## unsupported (111) nanosheet comprising 3 cationic layers of orthorhombic Pca21-Hf$_{0.5}$Zr$_{0.5}$O$_{2}$, polar axis c, Hf and Zr in alternate planes, in-plane lattice relaxed, with areas as cut, bare
r²SCAN+rVV10 results
remark: not checked against measurements
mean cation–O bond length for 2-coordinate O on the negatively polarized surface: 1.99 Å
average Bader charge of 2-fold cation-coordinated oxygen at the negatively polarized surface: -1.26 e
mean cation–O bond length for 3-coordinate O on the negatively polarized surface: 2.12 Å
average Bader charge of 3-fold cation-coordinated oxygen at the negatively polarized surface: -1.33 e
mean cation–O bond length for 4-coordinate O on the negatively polarized surface: 2.18 Å
average Bader charge of 4-fold cation-coordinated oxygen at the negatively polarized surface: -1.34 e

## m-ZrO$_{2}$ (010) slab in vacuum (P21/c, 3 cation layers), pristine surface
r²SCAN+rVV10 results
remark: not checked against measurements; it may have no barrier to the lower form; only metastable
⟨d$_{M}$–O⟩ for surface μ_2-O: 1.97 Å
mean Bader charge q$_{B}$ of μ_2-O at the surface: -1.21 e
⟨d$_{M}$–O⟩ for surface μ_3-O: 2.16 Å
mean Bader charge q$_{B}$ of μ_3-O at the surface: -1.37 e

## free-standing (100) slab of antipolar orthorhombic (Pbca) HfO$_{2}$ with 7 cation layers, 10.0 x 5.2 x 5.0 Å reference cell for hkl, uncovered surfaces
r²SCAN+rVV10 results
remark: not checked against measurements
average bond length of 2-fold coordinated O at the surface with the higher vacuum level: 1.98 Å
mean net atomic charge from Bader analysis for oxygen bonded to 2 cations at the surface with the higher vacuum energy level: -1.23 e
average bond length of 4-fold coordinated O at the surface with the higher vacuum level: 2.21 Å
mean net atomic charge from Bader analysis for oxygen bonded to 4 cations at the surface with the higher vacuum energy level: -1.36 e